Computed values

| Crystal | Symmetry | Method | Remark | Formation energy from the elements [eV atom⁻¹] | experiment |
|---|---|---|---|---|---|
| CFNaO₃Sr | P-6m2, hexagonal | GGA-PBEsol | - | -2.38 | - |
| N₅TaW₄ | Amm2, orthorhombic | MACE-MPA-0 (machine-learned potential) | - | -0.41 | - |
| Cu₃S₃TeV | R3m, rhombohedral | optB88-vdW | - | -0.60 | - |
| As₂In₄NP | P3m1, trigonal | GGA-PBEsol | - | 0.01 | - |
| TiCoS2 | P-31m | GGA-PBEsol | doubtful | -0.93 | - |
| BeMg₃OP₂ | P4/mmm, tetragonal | RPA@r2SCAN | - | -1.01 | - |
| Al₂Cu₃Ir | Cmmm, orthorhombic | HSE | - | -0.33 | - |
| Ir₂ScTa | Cmmm, orthorhombic | mBEEF | - | -0.74 | - |
| CaClCsI₃Rb | Imm2, orthorhombic | r²SCAN | - | -2.09 | - |
| Ge₄HfTa | C2/m, monoclinic | r2SCAN+SOC | - | -0.18 | - |
| FePb | P6/mmm, hexagonal | GGA-PBEsol | - | 0.34 | - |
| SrMg3Si2 | Pn-3m | PBEsol+D3(BJ) | doubtful: it includes the strain energy of another functional's geometry | -0.06 | - |
| C₂Hf₂NNb | I4mm, tetragonal | PET-OMAD-S (machine-learned potential) | - | -1.23 | - |
| AsNiZn | P4/nmm, tetragonal | DFT-LDA | doubtful: it includes the strain energy of another functional's geometry | -0.26 | - |
| Cd4HgSe2Te3 | R3m | GGA-PBEsol | - | -0.39 | - |
| AuClI₂Rb₄ | P2/m, monoclinic | SevenNet-l3i5+D3(BJ) (machine-learned potential) | - | -1.43 | - |
| GeKMgO₄Rb | I-4, tetragonal | SevenNet-l3i5 (machine-learned potential) | - | -2.00 | - |
| Bi₄In₆PSb | P3m1, trigonal | GGA-PBEsol | - | 0.05 | - |
| Ba4PI4Br | C2/m | r²SCAN | - | -2.07 | - |
| In₅Sb₃SnTe | P1, triclinic | MACE-MPA-0+D3(BJ) (machine-learned potential) | - | -0.06 | - |
| CuMoNi | I4mm, tetragonal | OFR2 | - | 0.08 | - |
| AgAlSc | Amm2, orthorhombic | HSE | doubtful: the cell's symmetry or starting geometry may have kept it from a lower structure | -0.41 | - |
| CdMg₆O₇ | I4/mmm, tetragonal | DFT-LDA | doubtful: it includes the strain energy of another functional's geometry | -2.84 | - |
| AgO (silver(II) oxide) | P4₂/mmc, tetragonal | DFT-LDA | - | -0.29 | Ag2O2 (P21/c): formation enthalpy -24.3 kJ/mol (single crystal, 298 K) |